DFT results

Within SevenNet-0 (machine-learned potential), PbB₂GeO₆ (space group R-3) (+1.5% equibiaxial strain in (0001)) is found to have a volume of 12 Å³ per atom.